Calculated properties

optB88-vdW run on BaLa2Pt intermetallic (R-3m), (11-20)-oriented surface, 10.6 Å film finished: workfunction = 1.7 eV
DFT-PBEsol run on Au4ZnGe (Fddd), (010) surface, 6.7 Å film finished: workfunction = 4.9 eV
DFT-PBEsol run on Pt4PdAu intermetallic (P4/mmm), (110)-oriented surface, 7.9 Å film finished: workfunction = 5.6 eV
r2SCAN+D3(BJ) run on Hf5Te4 (hafnium telluride) (I4/m), (101)-oriented surface, 7.0 Å film finished: workfunction = 3.8 eV
DFT-PBEsol run on Ru2Co3 intermetallic (Immm), (001)-oriented surface, 12.6 Å film finished: workfunction = 4.6 eV
MS-B86bl run on La2Rh2In intermetallic (P4/mbm), (100)-oriented surface, 11.4 Å film finished: workfunction = 2.3 eV
optB86b-vdW run on NbWGe4 (C2/m), (110) surface, 12.4 Å film finished: workfunction = 4.9 eV
DFT-PBEsol run on IrNi3CuAl5 (P4mm), (110) surface, 8.2 Å film finished: workfunction = 4.8 eV
DFT-PBEsol run on PtAuSn4 intermetallic (P4/mmm), (101)-oriented surface, 11.4 Å film finished: workfunction = 4.2 eV
DFT-HSE06 run on LaZr2Ir2 intermetallic (I4/mmm), (100)-oriented surface, 6.8 Å film finished: workfunction = 3.6 eV
DFT (LDA) run on Ta4Ru5Zn intermetallic (P4/mmm), (110)-oriented surface, 8.9 Å film finished: workfunction = 4.6 eV
DFT-r2SCAN run on TiTa4Mn5 intermetallic (P4/mmm), (110)-oriented surface, 4.3 Å film (remark: doubtful) finished: workfunction = 4.5 eV